First-principles data

With DFT-PBE, we obtain for monoclinic ordered W0.25Mo0.75 in P2/m, monoclinic (biaxial ε_∥ = +1.5%, (001) plane) a DOS within ~0.2 eV of E_F of 0.594 states/eV per atom.